Calculated properties

compound  symmetry  system  theory  remark  result
a 5-atom Sb cluster on bare ZrN(100)  -  lowest form found, unreacted with the surface  RPBE  the same calculation in r2SCAN+rVV10 missed its lab check; the flat form isn't level  binding energy per atom against isolated adatoms (positive if bound) 0.06 eV; binding energy per atom against free atoms (positive if bound) 2.64 eV; energy to split into adsorbed clusters of 3 and 2 atoms 0.36 eV
heavily Ga-doped Si3Ge (P-4m2) with 1.56% substitution on the Ge sublattice (1.9×10²⁰ cm⁻³)  -  ordered alloy, neutral dopants in a periodic supercell, undoped r2SCAN lattice parameters  r²SCAN  the same calculation in HSE06 missed its lab check  change from spin-orbit coupling in the optical effective mass (undoped host with as many holes in rigid bands) 13 %
cubic HfC  Fm-3m, no. 225  zinc atom occupying a carbon lattice site  r²SCAN  not checked against measurements  solution energy (against bulk Zn and diamond) 3.99 eV
amorphous In-Ga-Zn oxide (In:Ga:Zn = 2:3:1)  -  In atom (bonded to 5 O; 3.32 Å from the defect) at interstitial H (charge -1; as H on metal; nearest metals Ga at 1.9 Å, In at 1.9 Å, Ga at 3.0 Å, Ga at 3.2 Å and Ga at 3.3 Å)  LAK on r2SCAN geometries  such values missed their lab check, which had only other elements; a learned potential made the glass; usually not the lowest form at this charge  quadrupole coupling C_Q of ¹¹⁵In 305 MHz
adsorbate-free Rh(111)  -  C atom (in C2H6Al; bonded to 3 H and Al, and to Rh of the surface) of the adsorbed product of the step AlMe3 → AlMe2* + Me*, 1.01 nm⁻² coverage  r2SCAN+rVV10  the product may have lower forms  bond length C-H 1.10 Å; bond length C-Al 2.29 Å; bond length C-Rh (to the surface) 2.16 Å; height above the adsorbate-free surface's top heavy atom 2.3 Å
monoclinic Al7InN8  Cm, no. 8  palladium atom occupying an aluminum lattice site, ordered compound, not a random alloy, Wyckoff site 2a, 4 × N at d_avg = 1.91 Å  HSE  less sure for a partly filled d or f shell; the host's gap may be too narrow  transition level above valence band (-2/-3) 4.12 eV; transition level below conduction band (-2/-3) 0.42 eV
P in place of Cu at a Σ5 symmetric tilt grain boundary in FCC Cu (boundary plane (210), tilt axis [001])  -  uniaxial tensile strain along the GB normal at 0 K with fixed transverse dimensions, one phosphorus atom per 0.14 nm² of GB, bicrystal of 30 sites, 3.6 Å wide at its narrowest, 12 Å between GBs  r²SCAN  -  mean lateral stress (at the highest normal stress, tension positive) 7.8 GPa; shear stress on the boundary plane (at the highest normal stress) 0.0 GPa
ZrHfO4  Pc, no. 7  gallium atom occupying a hafnium lattice site paired with a hydrogen interstitial, polar orthorhombic phase, Hf and Zr in alternate (001) planes, charge +1, spin 1/2, about C1 symmetry, nucleus: O with 2 Hf at 2.10 to 2.18 Å, 1 Zr at 2.25 Å and 1 O at 2.27 Å, 2.27 Å from the atom with the most spin  r2SCAN on HSE06 geometries  a lower, rearranged state exists; in a test radical the isotropic part was over 25% off the all-electron value  isotropic ¹⁷O hyperfine coupling a -73.3 MHz; axial ¹⁷O hyperfine coupling b (A∥ = a + 2b) -61.6 MHz
vacancy-compensated Tm-doped ZrO2 (monoclinic, P21/c) with 6.25% Tm on cation sites and 1.56% vacancies on O sites  -  no applied stress, one SQS realization with cell contents Zr30Tm2O63  HSE  not checked against measurements  shortest edge of the pseudocubic cell 5.167 Å; middle edge of the pseudocubic cell 5.212 Å; longest edge of the pseudocubic cell 5.333 Å
hexagonal HfB2  P6/mmm, no. 191  vacancy-assisted osmium migration, on the Hf sublattice, in a pair with one Hf vacancy  optB86b-vdW on r2SCAN geometries  not checked against measurements; an upper bound; activation energies built on it missed their lab check  migration barrier (within the (001) plane) 5.59 eV; upper bound on the migration barrier (in all three dimensions) 8.88 eV; top of the highest hop in which the guest moves (above the lowest guest-vacancy pair) 4.55 eV
Sb substitution for Si at the Si-terminated NiSi2(111) ∥ O-terminated α-quartz SiO2(0001) CSL interface  -  A = 0.88 nm² per solute, coincidence lattice of 7:4 surface meshes, azimuthal rotation 19.1°, SiO2 strained by 2.4% and 2.4%  RPBE  the same calculation in r2SCAN missed its lab check; an idealized interface, with no sites tried inside the SiO2; the partner has distorted; the fracture surfaces are metastable; the conductor would break within itself first; the bare oxygen-rich face may have a lower form  Rice-Wang change in the work of separation per solute atom (negative if embrittling) (solute on the NiSi2 fracture surface) -0.65 eV
fluorinated anatase TiO2(101) surface bearing 10.3 F per nm²  -  reaction Ti* + 4 F* + 3 SiI4(g) → Ti vacancy + TiFI3(g) + 3 SiFI3(g) at a top Ti atom (originally bonded to 4 O and 2 F), 1.16 nm² slab cell  r2SCAN+rVV10  this method missed its lab check on which materials etch  overall reaction energy per atom removed 2.79 eV
wurtzite (B4) ZnO with a bare (10-10) surface  -  C atom (in C2H6N; bonded to 3 H and N; one of 2 alike) of the adsorbed product of the step Sn(NMe2)4 → Sn(NMe2)3* + NMe2*, 0.75 nm⁻² coverage  PBEsol ΔSCF on r2SCAN+rVV10 geometries  its lab check passed, but had no case like this; the product may have lower forms  core-level C 1s binding energy (from the vacuum level of the adsorbate-free surface, calibrated to one measured line) 290.09 eV
cubic AlSb  F-43m, no. 216  Al-site Cd in the core of the 30° Al-core Shockley partial, Burgers vector 1/6⟨112⟩, line along ⟨110⟩, glide plane (111), core structure: glide set, with its core atoms paired along the line, one defect per 17.5 Å of line  HSE06 on r2SCAN geometries  the same calculation in r2SCAN missed its lab check in Si; includes the potential of a charged line, which depends on the cell  binding energy to the dislocation (positive if they attract, charge -1) 0.12 eV
amorphous Ga2O3 network  -  one Ar atom  r2SCAN+rVV10  not checked against measurements; a learned potential made the glass  solution energy at the lowest site (from the free gas, negative if bound, median over 5 cells) 0.77 eV; solution energy at the lowest site with zero-point energy (from the free gas, negative if bound, median over 5 cells) 0.79 eV
non-crystalline In-Zn oxide of metal composition In:Zn = 5:1  -  O atom (bonded to 4 In; 3.62 Å from the defect) at interstitial H (charge -1; as a hydroxyl; nearest metals Zn at 2.5 Å, Zn at 2.7 Å, In at 2.8 Å, In at 2.8 Å and In at 2.9 Å)  r²SCAN  such values missed their lab check; a learned potential made the glass; it may ionize in a larger cell; metals trap two of the electrons, and in HSE06 such forms are almost never as stable as charge +1  quadrupole coupling C_Q of ¹⁷O -1.58 MHz; field-gradient asymmetry η 0.53